MgHg4STe4 in I-4m2, (100) surface, 4.5 Å film by HSE06 hybrid DFT -> mean nearest-neighbour distance 2.671 Å, height difference between the highest and lowest nuclei in the film 3.730 Å, closest atom–atom distance 2.464 Å
trigonal CdZn₅SeTe₅ in P3m1, No. 156, neutral Oᵢ, 48-atom simulation cell by DFT-LDA -> calculated widest gap in the density of states around EF 0.810 eV, calculated electronic gap between occupied and empty levels 0.810 eV
cubic NiAl₁₂ intermetallic in Im3̄, No. 204, (001) slab, film 3.7 angstroms in thickness by HSE06 hybrid DFT -> work function φ 4.00 eV
rhombohedral NdAlH₆ (neodymium aluminum hydride) in R3̄m, No. 166, (112̄0) slab, film 6.3 angstroms in thickness by PBEsol+SOC -> surface formation energy 0.53 J/m^2
tetragonal YScCr₂O₈ (yttrium scandium chromium oxide) in I4̄m2, No. 119, (100) slab, film 6.9 angstroms in thickness by HSE06 hybrid DFT -> largest on-site spin moment 0.849 μ_B
orthorhombic ScHfNi intermetallic in Pnma, No. 62, (001) slab, film 3.8 angstroms in thickness by HSE06 hybrid DFT (remark: doubtful: it includes the strain energy of another functional's geometry) -> surface formation energy 1.69 J/m^2
tetragonal chromium monosilicide in P4/nmm, No. 129, (101) slab, film 10.3 angstroms in thickness by r2SCAN meta-GGA -> surface formation energy 2.82 J/m^2
hexagonal YAuSi (yttrium gold silicide) in P6₃mc, No. 186, (112̄0) slab, film 8.5 angstroms in thickness by DFT (PBEsol) -> surface formation energy 1.56 J/m^2
trigonal Nb₃AlC₂N₂ in P3m1, No. 156, neutral Al_Nb (next to 1 C and 3 N), 32-atom simulation cell by r2SCAN meta-GGA -> average nearest-neighbor outward relaxation at the defect site -0.146 Å, maximum atomic displacement in the host lattice 0.229 Å
rhombohedral CaNi₄O₈ (calcium nickel oxide) in R3̄m, No. 166, Sb_Ni (site 2 of 2), 1 out of 8 by WC (remark: doubtful: it includes the strain energy of another functional's geometry) -> ΔE_sub -0.53 eV
orthorhombic V₅Ga₃ intermetallic in Fmmm, No. 69 by HISS -> D(E) averaged from about 0.4 eV below to about 0.4 eV above EF 0.393 states/eV per atom
hexagonal RhAl₆Ge₂ (rhodium aluminum germanide) in P6̄2m, No. 189, (101̄0) slab, film 11.6 angstroms in thickness by MS-B86bl -> work function φ 3.70 eV
Ta3WTi2C6 in P-1, neutral Ta vacancy (site 2 of 2), 24-atom cell by r2SCAN meta-GGA -> D(E) averaged from about 0.4 eV below to about 0.4 eV above EF 0.261 states/eV per atom
SrRh2 in P63/mmc, (10-10) surface, 9.3 Å film by r2SCAN meta-GGA -> D(E) averaged from about 0.2 eV below to about 0.2 eV above EF 1.003 states/eV per atom
NaAg3S2 in Fd-3m, Cu substituting for Ag, 1 in 12 by HSE06 hybrid DFT -> ΔE_sub -0.26 eV
tetragonal Mo₂CoNi intermetallic in I4/mmm, No. 139 by DFT (PBEsol) -> mean atomic volume 12.6 Å³ per atom